Calculated properties

formula & space group & functional & mixing energy relative to Ba2Ni3 and Ba2Pt3 in the P-3m1 structure [meV/atom] \\
\hline
Ba2NiPt2 & P-3m1 & PET-OMat-S (machine-learned potential) & -46.36 \\